crystal  space group  functional  remark  ΔH<sub>mix</sub> relative to TaNbCo<sub>2</sub>Si<sub>2</sub> (P-4m2) and TaNbCo<sub>2</sub>Ge<sub>2</sub> (P-4m2) [meV per atom]
tetragonal Ta<sub>2</sub>Nb<sub>2</sub>Co<sub>4</sub>SiGe<sub>3</sub>  I-42m, tetragonal  WC  doubtful: it includes the strain energy of another functional's geometry  -1.348